DFT results

[PBE+D3(BJ)] ordered SnS₀.₂₅Se₁.₂₅Te₀.₅ in P3m1, no. 156: unit cell dimension a = 3.862 Å, cell length c = 24.46 Å, calculated density = 6.081 g/cm^3, mean nearest-neighbour distance = 2.760 Å, shortest bond length from Te to its first coordination sphere = 2.931 Å, maximum first-shell bond length around tellurium = 2.945 Å
[rev-vdW-DF2] ordered WSnS₃.₅Se₀.₅ in Cm, no. 8: DOS within ~0.4 eV of EF = 0.350 states/eV per atom
[GGA-PBE] Ag₂Cu₂Al in R3m, no. 160, biaxially strained by +0.8% in the (0001) plane: DOS within ~0.2 eV of EF = 0.295 states/eV per atom
[GGA-PBEsol] Na2PtO6 in R-3: calculated minimum direct band gap = 1.182 eV
[GGA-PBEsol] Fe₂Co₅Pt₃ in P3m1, no. 156: unit cell dimension a = 2.614 Å, cell length c = 20.81 Å, calculated density = 13.37 g/cm^3, mean nearest-neighbour distance = 2.485 Å
[GGA-PBE] ordered Sn₀.₇₅Ge₀.₂₅O₂ in Cmmm, no. 65, under uniaxial strain of -3% in the [001] direction: CBM effective mass = 0.19 m_0
[GFN1-xTB (tight binding)] GeSi₂N₄ in Cc, no. 9, under biaxial strain of +2% in the (001) plane, other dimensions fixed: CBM effective mass = 0.62 m_0
[PET-OMat-S (machine-learned potential)] Zr₂WSiO₈ in R3m, no. 160: lowest zone-center optical phonon frequency (negative if imaginary) = -102.7 cm⁻¹
[GW (G0W0@PBE)] KMgHBr₂ in Pmmm, no. 47, lattice fixed to that of RbMgHBr₂: calculated minimum direct band gap = 6.513 eV
[MEAM (force field)] FePd in P6₃/mmc, no. 194: mean atomic volume = 13.6 Å³/atom
[GLLB-SC] Pb₃S₂Se in I4/mmm, no. 139: calculated energy band gap = 0.83 eV
[GGA-PBEsol] ordered Ba₀.₅Sr₀.₅ZrO₃ in P4/mmm, no. 123: calculated energy band gap = 3.19 eV
[revPBE] B₂CS in R3m, no. 160, under biaxial strain of +2.4% in the (112̄0) plane, other dimensions fixed: calculated minimum direct band gap = 2.795 eV
[r2SCAN+rVV10] WZrS₃Se in P3m1, no. 156, biaxially strained by -1.2% in the (0001) plane (remark: doubtful): DOS within ~0.2 eV of EF = 0.202 states/eV per atom
[SevenNet-l3i5 (machine-learned potential)] Ru4RhCo3 in Pmm2: lowest zone-center optical phonon frequency (negative if imaginary) = 66.88 cm⁻¹
[SevenNet-l3i5 (machine-learned potential)] NiHfF₆ in Fm3̄m, no. 225: mean atomic volume = 16.4 Å³/atom
[GGA-PBE] ordered Co₂Hf₀.₅Zr₀.₅Si₂ in Cmmm, no. 65, at a pressure of 10 GPa: maximum first-shell bond length around zirconium = 3.009 Å, ΔV/V0 = -4.659 %
[GGA-PBE] LaB₂ in P6/mmm, no. 191, under biaxial strain of +3% in the (112̄0) plane, other dimensions fixed (remark: without LO-TO splitting): highest optical phonon frequency at Γ = 559 cm⁻¹
[GGA-PBE] Sr2HfRuO6 in I4/m: DOS within ~0.4 eV of EF = 0.292 states/eV per atom, spin polarization near the Fermi level = -73.81 %, maximum local spin moment = 1.401 Bohr magnetons
[WC] CaSn in Cmcm, no. 63, under uniaxial strain of +2% in the [001] direction, other dimensions fixed (remark: doubtful): mean Fermi velocity ⟨vF⟩ = 4.145 10⁵ m/s
[PET-MAD-S 1.6 (machine-learned potential)] Ti₃PtSi₄ in P2₁/m, no. 11 (remark: without LO-TO splitting): highest optical phonon frequency at Γ = 433 cm⁻¹
[GGA-PBE] ordered Sn₀.₆₂₅Si₀.₃₇₅ in P4̄3m, no. 215: bulk modulus = 48 GPa
[r²SCAN] ordered AlP₀.₅As₀.₅ in P3m1, no. 156, [0001], [11̄00] shear strain component = +1.2%: mean nearest-neighbour distance = 2.400 Å, shortest bond length from P to its first coordination sphere = 2.382 Å, maximum first-shell bond length around phosphorus = 2.401 Å
[GGA-PBE] HfZrN2 in Pmmn, +1% biaxial strain in the (001) plane: mean atomic volume = 12.1 Å³/atom